Computed values

At the r2SCAN+rVV10 with HSE06 band edges level, TiN(001) on Al2O3(01−12) (corundum structure) shows an n-type barrier height of 3.43 eV. According to r2SCAN+rVV10 with HSE06 band edges, a β-Mo2N(101) contact to cubic BP(110) (remark: this method failed a lab check: a barrier's change between two metals on one substrate) has an n-type barrier height of 1.05 eV and a p-type barrier height of 0.904 eV. At the r2SCAN+rVV10 with HSE06 band edges level, a fcc Au(111) contact to cubic Rb2Se(111) (remark: this method failed a lab check: a barrier's change between two metals on one substrate) shows an n-type barrier height of 2.24 eV and a p-type barrier height of 0.393 eV. At the r2SCAN+rVV10 with HSE06 band edges level, a cubic ZrMo2(100) contact to orthorhombic BaTiO3(010) (remark: this method failed a lab check: a barrier's change between two metals on one substrate) shows an n-type barrier height of 0.137 eV and a p-type barrier height of 3.38 eV. According to r2SCAN+rVV10 with HSE06 band edges, Im-3m Ta(110) on P4mm PbTiO3(100) (remark: this method failed a lab check: a barrier's change between two metals on one substrate) has an n-type barrier height of 0.198 eV and a p-type barrier height of 2.66 eV. At the r2SCAN+rVV10 with HSE06 band edges level, a bcc Ta(110) contact to cubic BaSnO3(110) (remark: this method failed a lab check: a barrier's change between two metals on one substrate) shows an n-type barrier height of -0.892 eV and a p-type barrier height of 3.48 eV. At the r2SCAN+rVV10 with HSE06 band edges level, a Mn5Si3-type Y5Si3(10-10) contact to 2H-AgAlO2(10-10) (remark: this method failed a lab check: a barrier's change between two metals on one substrate) shows an n-type barrier height of 0.641 eV and a p-type barrier height of 2.24 eV. According to r2SCAN+rVV10 with HSE06 band edges, a cubic Nb3Pt(100) contact to cubic Sc4C3(100) (remark: this method failed a lab check: a barrier's change between two metals on one substrate) has an n-type barrier height of 0.729 eV and a p-type barrier height of 0.240 eV. According to r2SCAN+rVV10 with HSE06 band edges, I4/mmm TaNi2(001) on R-3m BaNiF6(10-10) (remark: this method failed a lab check: a barrier's change between two metals on one substrate) has an n-type barrier height of 0.456 eV and a p-type barrier height of 3.53 eV. According to r2SCAN+rVV10 with HSE06 band edges, the PdTe2–ML PtS2 interface (remark: this method failed a lab check: a barrier's change between two contacts, against spectra) has an n-type barrier height of 0.727 eV and a p-type barrier height of 1.92 eV. According to r2SCAN+rVV10 with HSE06 band edges, a cubic TiN(100) contact to zinc-blende BeTe(100) (remark: this method failed a lab check: a barrier's change between two metals on one substrate) has an n-type barrier height of 1.73 eV and a p-type barrier height of 0.656 eV. According to r2SCAN+rVV10 with HSE06 band edges, Pnma Ru2Si(100) on F-43m GaAs(110) (remark: this method failed a lab check: a barrier's change between two metals on one substrate) has an n-type barrier height of 0.769 eV and a p-type barrier height of 0.537 eV. At the r2SCAN+rVV10 with HSE06 band edges level, RuAl(110) on NaCl(110) (rock salt structure) shows an n-type barrier height of 2.73 eV. According to r2SCAN+rVV10 with HSE06 band edges, a fcc Pt(111) contact to HfO2(011) (Pbca) (remark: this method failed a lab check: a barrier's change between two metals on one substrate) has an n-type barrier height of 3.36 eV and a p-type barrier height of 2.65 eV. In the lab, Pt on HfO2 shows a Schottky barrier for electrons of 3.3 eV (film, from band gap minus valence band offset, XPS) and a Schottky barrier for holes of 2.8 eV (film, valence band top relative to Pt Fermi level, XPS). According to r2SCAN+rVV10 with HSE06 band edges, an orthorhombic Ag3Sn(100) contact to spinel ZnRh2O4(111) (remark: this method failed a lab check: a barrier's change between two metals on one substrate) has an n-type barrier height of 1.57 eV and a p-type barrier height of 1.36 eV. According to r2SCAN+rVV10 with HSE06 band edges, a rhombohedral Sb(0001) contact to orthorhombic Ca3SiO(110) (remark: this method failed a lab check: a barrier's change between two metals on one substrate) has an n-type barrier height of 0.849 eV and a p-type barrier height of -0.296 eV.